First-principles data

| Crystal | Space group | System | Functional | Remark | Result |
|---|---|---|---|---|---|
| monoclinic K2ThAu2Te4 | #12 | - | r2SCAN | - | lattice parameter a 17.43 Å; b 4.581 Å; unit-cell edge length c 8.442 Å |
| Cs2PbCl2Br2 | I4/mmm | (100) surface, 14.0 Å film | HISS | - | theoretical Eg 3.89 eV |
| monoclinic ZnSnPSb | #9 | (0 1 0) face, 8.4 Å film | PBEsol | - | E_vac − E_CBM 4.44 eV |
| rhombohedral Ti3Mo2 | #166 | - | EAM (force field) | - | B0 145 GPa |
| Sn3Si4Ge7 | Imm2 | Pb substituting for Si (site 4 of 4), 1 in 8 | PBEsol | - | average DOS within approximately ±0.4 eV of the Fermi level 0.077 states/eV per atom |
| anticotunnite Mg2Si | - | gallium dopant on a silicon site (GaSi), 1 in 16 | r2SCAN+SOC | - | average DOS within approximately ±0.4 eV of the Fermi level 0.206 states/eV per atom |
| rhombohedral Ba2BiI | #166 | calcium dopant on a barium site (CaBa), 1 in 14 | MS-PBEl | doubtful: it includes the strain energy of another functional's geometry | energy of substitution 0.61 eV |
| tetragonal LaRhPdP2 | #129 | (1 0 0) face, 8.4 Å film | r2SCAN+SOC | - | average DOS within approximately ±0.2 eV of the Fermi level 0.562 states/eV per atom |
| Ag12SiGeS2O16 | I-4m2 | - | MACE-MPA-0 (machine-learned potential) | - | volume 14.5 Å3/atom |
| TiN3Cl3 | P-1 | I substituting for Cl (site 2 of 3), 1 in 12 | r2SCAN+D3(BJ) | doubtful | b 6.683 Å; unit-cell edge length c 7.716 Å |
| MoO2 | - | thin (110)-oriented layer, about 10 Å thick | PBEsol+DMFT | - | maximum PM-phase persistent d-shell moment 0.296 μB; instantaneous d-shell moment (maximum over sites) 1.684 μB; mass enhancement m*/m 1.249 |
| rhombohedral Y8Ge3SbTe4 | #166 | neutral interstitial nitrogen atom (N_i), 32-atom cell | r2SCAN | - | maximum displacement of a host atom from its unrelaxed position 0.423 Å |